First-principles data

Formula	Space group	Case	Functional	Remark	Result
orthorhombic SrZn₃ intermetallic	Pmmn	(100) surface plane, 8.6 Å film	PET-OMAD-S (machine-learned potential)	-	specific surface energy 0.7 J m⁻²
CoNi4Cu	P4/mmm	(101) surface, 9.6 Å film	HSE06 hybrid DFT	doubtful: the cells may be in different spin or electronic states, so their differences needn't come from the stated change	average DOS within approximately ±0.2 eV of the Fermi level 0.308 states/eV per atom; electron spin polarization in an energy window around EF -26.12 %; maximum atom-resolved spin moment 2.180 μB
trigonal Co₅Pd intermetallic	P3̄m1	(101̄0) surface plane, 8.8 Å film	DFT-LDA	-	workfunction 4.7 eV
monoclinic TaW₂ intermetallic	P2₁/m	-	r2SCAN meta-GGA	-	a 3.204 Å; b-axis lattice constant 4.529 Å; cell length c 7.003 Å; theoretical density 18.42 g/cm3; average distance from each atom to its closest neighbor 2.732 Å; avg. distance from Ta to its 8 NNs 2.795 Å